First-principles data

When ZrAu₄ (#87) is calculated with DFT (r2SCAN), the lowest zone-center optical phonon frequency (negative if imaginary) is 73.40 cm^-1. When Mn₄Zn₃GaSi₄ (#38) (constrained to the Mn₄Zn₃GaGe₄ lattice) is calculated with PET-OMat-S (machine-learned potential), the lowest zone-center optical phonon frequency (negative if imaginary) is 93.17 cm^-1. We ran PET-OMAD-S (machine-learned potential) on In₂SnPb (#119) (uniaxially strained by -2% along [010]) (remark: doubtful: it relaxed to a cell whose proportions differ from the given one's by over 8%) and found that its lowest zone-center optical phonon frequency (negative if imaginary) is 42.59 cm^-1. We ran rVV10 on 1T-TaTe₂ (#164) and found that its lowest zone-center optical phonon frequency (negative if imaginary) is 106.0 cm^-1. We ran DFT (r2SCAN) on ScSbCr₂O₆ (#146) (remark: not the ground state) and found that its lowest zone-center optical phonon frequency (negative if imaginary) is 106.4 cm^-1. When Ti₃Ru₂Au (#123) is calculated with DFT (PBEsol), the lowest zone-center optical phonon frequency (negative if imaginary) is 65.15 cm^-1. We ran HSEsol on Ti₃Pt₂Si (#123) (constrained to the Ti₃Pt₂Ga lattice) and found that its lowest zone-center optical phonon frequency (negative if imaginary) is 62.46 cm^-1. When Sr2BaBN3 (P4/mmm) is calculated with DFT (PBEsol) (remark: doubtful: two programs disagree under PBEsol), the lowest zone-center optical phonon frequency (negative if imaginary) is 59.64 cm^-1. We ran HSE12s on SrTaIr (#129) and found that its lowest zone-center optical phonon frequency (negative if imaginary) is 79.42 cm^-1. We ran DFT (r2SCAN) on Al4N3P (P-43m) (at 4 GPa) and found that its lowest zone-center optical phonon frequency (negative if imaginary) is 254.5 cm^-1, its directionally averaged lattice thermal conductivity κ_L at 300 K is 83.81 W m⁻¹ K⁻¹ and its direction-averaged lattice contribution to the thermal conductivity at 300 K with every element isotopically pure is 83.83 W m⁻¹ K⁻¹. When delafossite PdCoO2 (R-3m) is calculated with DFT (PBEsol), the lowest zone-center optical phonon frequency (negative if imaginary) is 161.2 cm^-1. When ScRuRh₂B (#123) is calculated with DFT (PBEsol), the lowest zone-center optical phonon frequency (negative if imaginary) is 127.8 cm^-1, the phonon resistivity ρ_ph perpendicular to c at T = 300 K is 19.49 μΩ·cm, the phonon-limited resistivity along the c axis at 300 K is 12.76 μΩ·cm, the electron-phonon mass enhancement parameter λ is 0.263 and the mean free path l_e of conduction electrons at 300 K is 9.827 nm. We ran DFT (PBEsol) on LaNiGa3 (I-4m2) and found that its lowest zone-center optical phonon frequency (negative if imaginary) is 25.85 cm^-1. When BeZn₂Te₃ (#156) (P = 1 GPa) is calculated with PET-MAD-S 1.6+D3(BJ) (machine-learned potential), the lowest zone-center optical phonon frequency (negative if imaginary) is 43.10 cm^-1. When I (#13) (+2% biaxial (001) strain at constant perpendicular cell length) is calculated with DFT (LDA), the lowest zone-center optical phonon frequency (negative if imaginary) is 39.87 cm^-1. We ran Stillinger-Weber (force field) on HgZn4S4Te (R3m) and found that its lowest zone-center optical phonon frequency (negative if imaginary) is 37.52 cm^-1. We ran DFT (PBEsol) on Fe3Si (Fm-3m) (-2.4% uniaxial strain along [110]) and found that its lowest zone-center optical phonon frequency (negative if imaginary) is 264.9 cm^-1. We ran SevenNet-l3i5 (machine-learned potential) on CdZn3O4 (R3m) (-0.8% biaxial strain in the (11-20) plane) and found that its lowest zone-center optical phonon frequency (negative if imaginary) is 44.19 cm^-1. We ran hybrid DFT (HSE06) on In₃PSb₂ (#119) and found that its lowest zone-center optical phonon frequency (negative if imaginary) is 41.91 cm^-1. When VPd₂Pt (#123) (-2.4% equibiaxial strain in (100)) is calculated with SevenNet-l3i5 (machine-learned potential), the lowest zone-center optical phonon frequency (negative if imaginary) is 60.75 cm^-1. We ran rVV10 on TaWS₂Se₂ (#156) and found that its lowest zone-center optical phonon frequency (negative if imaginary) is 19.20 cm^-1. We ran MACE-MPA-0+D3(BJ) (machine-learned potential) on Sr₂ScAgO₄ (#123) and found that its lowest zone-center optical phonon frequency (negative if imaginary) is 57.72 cm^-1. When InAl₂N₃ (#156) (uniaxially strained by +2% along [0001]) is calculated with DFT (PBEsol), the lowest zone-center optical phonon frequency (negative if imaginary) is 106.7 cm^-1, the directionally averaged lattice thermal conductivity κ_L at 300 K is 74.03 W m⁻¹ K⁻¹, the κ_L perpendicular to c at 300 K is 91.62 W m⁻¹ K⁻¹, the lattice thermal conductivity in the c direction at 300 K is 38.84 W m⁻¹ K⁻¹ and the direction-averaged lattice contribution to the thermal conductivity at 300 K with every element isotopically pure is 74.44 W m⁻¹ K⁻¹. We ran Stillinger-Weber (force field) on Hg₇S₃Te₄ (#44) and found that its lowest zone-center optical phonon frequency (negative if imaginary) is 26.04 cm^-1. We ran PBEsol+D3(BJ) on K2O (P42/mnm) and found that its lowest zone-center optical phonon frequency (negative if imaginary) is -28.30 cm^-1. We ran PET-OMAD-S (machine-learned potential) on high-cristobalite AlPO₄ and found that its lowest zone-center optical phonon frequency (negative if imaginary) is -77.38 cm^-1. We ran r2SCAN+D3(BJ) on CsRb₂MgBr₅ (#71) (+1.5% biaxial (100) strain at constant perpendicular cell length) and found that its lowest zone-center optical phonon frequency (negative if imaginary) is 40.15 cm^-1, its ⟨ε_∞⟩ is 2.649 and its long-wavelength index of refraction (isotropic average) is 1.628. We ran DFT (LDA) on Ba₃MgO (#221) (-2% equibiaxial strain in (001)) and found that its lowest zone-center optical phonon frequency (negative if imaginary) is 37.09 cm^-1. We ran DFT (PBEsol) on NaSr2AcTe2Se2 (P2/m) (+1% uniaxial strain along [010]) and found that its lowest zone-center optical phonon frequency (negative if imaginary) is 42.72 cm^-1. We ran DFT (PBEsol) on SrZn2P2 (P-3m1) (at 12 GPa) and found that its lowest zone-center optical phonon frequency (negative if imaginary) is 92.76 cm^-1, its directionally averaged lattice thermal conductivity κ_L at 300 K is 15.21 W m⁻¹ K⁻¹, its κ_L perpendicular to c at 300 K is 17.86 W m⁻¹ K⁻¹, its lattice thermal conductivity in the c direction at 300 K is 9.911 W m⁻¹ K⁻¹ and its direction-averaged lattice contribution to the thermal conductivity at 300 K with every element isotopically pure is 16.39 W m⁻¹ K⁻¹. When CdZn₃SeTe₃ (#38) (+1% equibiaxial strain in (010)) is calculated with DFT (r2SCAN), the lowest zone-center optical phonon frequency (negative if imaginary) is 39.74 cm^-1. We ran hybrid DFT (HSE06) on HgPbF₆ (#148) and found that its lowest zone-center optical phonon frequency (negative if imaginary) is 64.78 cm^-1.